Simulation summary

At the PBE+rVV10L level, B2 PtSc shows a density of states within about 0.2 eV of the Fermi level of 0.608 states/eV per atom, a mean Fermi velocity of 7.226 10⁵ m/s, a Drude plasma energy (mean over directions) of 7.158 eV and a resistivity times mean free path, ρλ (mean over directions) of 7.431 10⁻¹⁶ Ω m².